monoclinic PdTi$_2$Se$_4$ in C2/m, monoclinic by DFT-r2SCAN → nearest-neighbour Ti–Se distance 2.56 Å, nearest-neighbour Pd–Se distance 2.64 Å
orthorhombic Fe$_5$Pt$_6$Ga in Immm, orthorhombic by DFT-r2SCAN → Ga local moment -0.03 Bohr magnetons